## I2Br (space group C2), +3% uniaxial strain along [010]
r2SCAN+D3(BJ) results
computed direct gap Eg,dir: 1.718 eV

## Mo3WO12 (space group Cm), at 6 GPa
DD-r2SCANH results
computed direct gap Eg,dir: 2.765 eV

## Na2KPO4 (space group I-42m)
r2SCAN+D3(BJ)-ATM results
computed direct gap Eg,dir: 5.282 eV

## Ge4SSeTe2 (space group R3m), -0.5% biaxial strain in the (0001) plane
GGA-PBEsol results
computed direct gap Eg,dir: 0.405 eV

## ordered InSe0.5S0.5 (space group Cm), ε = +2% along [010], all other strain components zero
r2SCAN+D4 results
computed direct gap Eg,dir: 1.704 eV

## In5AlAs2Sb4 (space group P3m1), +1% biaxial strain in the (0001) plane
r2SCAN+SOC results
remark: doubtful: the gap is so narrow that the bands may be crossed or inverted
computed direct gap Eg,dir: 0.044 eV

## CsBe4As3 (space group P4/mmm)
PBE0 results
computed direct gap Eg,dir: 2.083 eV

## ordered K0.5Rb0.5HF2 (space group I422), at 8 gigapascals
OFR2 results
computed direct gap Eg,dir: 7.697 eV

## MgCd3SeTe3 (space group Pmm2), +2% uniaxial strain along [010]
HSE results
computed direct gap Eg,dir: 1.730 eV

## Zn3SSeTe (space group Cm), [001], [010] shear strain component = +1.12%
r2SCANh results
computed direct gap Eg,dir: 2.205 eV

## Sc2ZnSnO6 (space group R3), +1% uniaxial strain along [0001]
GW (G0W0@r2SCAN) results
computed direct gap Eg,dir: 5.113 eV

## beta-platinum dioxide, uniaxial [001] strain of -3%
GLLB-SC results
computed direct gap Eg,dir: 1.458 eV

## RbIF (space group I4/mmm)
DD-RSH-CAM results
computed direct gap Eg,dir: 4.505 eV

## Fr2NbSeCl5 (space group I4mm), uniaxial [001] strain of -3%
TASK results
computed direct gap Eg,dir: 2.425 eV

## ordered CsMg0.5Cd0.5As0.75P0.25 (space group Fmm2)
HSE12s results
computed direct gap Eg,dir: 1.401 eV

## titanium orthosilicate (space group P2/c)
r²SCAN results
computed direct gap Eg,dir: 3.070 eV

## ordered In0.4Al0.6As0.4Sb0.6 (space group R3m), (0001) biaxial strain, ε = -4.5%
HSE results
computed direct gap Eg,dir: 0.980 eV
E_strain: 49.42 meV per atom
average in-plane stress (σxx + σyy)/2 (tensile > 0): -6.416 GPa

## ZB indium phosphide, (110) biaxial strain, ε = -0.75%
GGA-PBEsol results
computed direct gap Eg,dir: 0.581 eV
expt.: unstrained InP (F-43m): band gap = 1.35 eV (300 K)

## ordered Mg0.5Cd0.25Hg0.25Se (space group Pm), (100) biaxial strain, ε = +1.5%
HSE results
computed direct gap Eg,dir: 1.725 eV

## HfZrSnS6 (space group R3), fixed HfTiSnS6 cell
LDA results
computed direct gap Eg,dir: 0.994 eV

## BaAg2Se2 (space group I4/mmm)
GGA-PBEsol results
computed direct gap Eg,dir: 0.731 eV

## Be2CdZn2Se5 (space group R3m)
DD-r2SCANH results
computed direct gap Eg,dir: 2.909 eV

## Ba2BN2Cl (space group R-3m)
HSE results
computed direct gap Eg,dir: 3.949 eV

## Cu2CdTiS2Se2 (space group C2)
HISS+SOC results
computed direct gap Eg,dir: 2.224 eV
direction-averaged hole mass mh (harmonic mean): 0.801 m₀